Calculated properties

compound & space group & theory & remark & net magnetic moment μ [μB per atom] \\
\hline
NaLiGa$_{2}$Te$_{4}$ & I222 & HSEsol & - & 0.0 \\
Na$_{2}$FeBr$_{4}$ & Cmmm & r2SCAN+U & - & 0.0 \\
Cs2HfO3 & Cmcm & PBE & - & 0.0 \\
CrFeGe$_{2}$ & P2$_{1}$ & r2SCAN & - & 1.0 \\
TlSnCl$_{2}$F & Imm2 & r2SCAN+rVV10 & - & 0.0 \\
Ba$_{2}$Sc$_{4}$Ac$_{2}$O$_{11}$ & Pmmm & PBE & - & 0.0 \\
Cs$_{2}$Cr$_{2}$Cl$_{5}$F & C2 & r2SCAN+U+rVV10 & - & 0.0 \\
NiTa2O6 & P42/mnm & r2SCAN+U & - & 0.0 \\
NSO$_{3}$F$_{3}$ & P1 & r2SCAN+D4 & - & 0.0 \\
Li$_{7}$DyS$_{5}$ & P3m1 & r2SCAN & 4f moments left out & 0.0 \\
LaIrAl2Si & I4mm & PBE & - & 0.0 \\
Lu$_{3}$InO$_{6}$ & R$\bar{3}$ & r2SCAN & - & 0.0 \\
SrRhAsH & P4/nmm & r2SCAN & - & 0.0 \\
KBiFe$_{2}$O$_{5}$ & P4/mmm & r2SCAN+U & - & 0.0 \\
Fr2NiPdF6 & P4/mmm & r2SCAN+U & - & 0.0 \\
CuAu-ordered Ga$_{2}$SbAs & P$\bar{4}$m2 & r2SCAN & - & 0.0 \\
TlBe$_{2}$F$_{5}$ & P4$_{1}$32 & r2SCAN & - & 0.0 \\
Ta$_{3}$Mn$_{3}$SiB$_{2}$ & P$\bar{6}$2m & r2SCAN & - & 0.0 \\
Cs$_{3}$PSe$_{3}$ & P2$_{1}$3 & r2SCAN+rVV10 & - & 0.0 \\
Li$_{2}$S$_{3}$ & Cmcm & r2SCAN+rVV10 & - & 0.0 \\
Cs$_{2}$Co$_{2}$O$_{5}$ & R32 & r2SCAN+U & - & 0.0 \\
Cs$_{2}$CdI$_{2}$Cl$_{4}$ & P4/mmm & r2SCAN+rVV10 & - & 0.0 \\
Rb$_{2}$K$_{2}$OsO$_{4}$ & C2/m & r2SCAN & - & 0.0 \\
K$_{3}$W$_{4}$O$_{13}$ & I4/mmm & r2SCAN+U & - & 0.0 \\